DFT results

PbCd7S8 [Amm2], As substituting for S (site 3 of 4), 12.5% As
functional: HSE06 hybrid DFT
theoretical maximum bandgap in the neighbourhood of the Fermi energy: 0.667 eV
theoretical HOMO-LUMO energy gap ΔE_HL: 0.000 eV

HfMoSb4(010) surface [Cm], 7.2 Å slab
functional: r2SCAN meta-GGA
E_vac − E_F: 4.5 eV